First-principles data

interstitial H in a-InGaZnO$_4$ at a reduced density of 5.53 g/cm³ (N = 168 atoms, sample 8) was studied in HISS + transition-state theory with r2SCAN prefactors (remark: a learned potential made the glass; the activation energy is too high, to judge by measurements), where its log10 of the diffusivity's Arrhenius prefactor in cm²/s (charge +1, 100 to 400 °C) equals -1.0.
Within HSE06 + transition-state theory with r2SCAN prefactors, interstitial H in amorphous In-Ga-Zn oxide (In:Ga:Zn = 4:1:1) (174-atom sample no. 6) (remark: a learned potential made the glass; the activation energy is too high, to judge by measurements) is found to have a log10 of the diffusivity's Arrhenius prefactor in cm²/s (charge +1, 100 to 400 °C) of 0.5.
Within r2SCAN + transition-state theory, H interstitial in amorphous Ga-Zn-O (Ga:Zn = 5:1) (N = 174 atoms, sample 6) (remark: a learned potential made the glass; the activation energy is too high, to judge by measurements) is found to have a log10 of the diffusivity's Arrhenius prefactor in cm²/s (charge +1, 100 to 400 °C) of -0.7.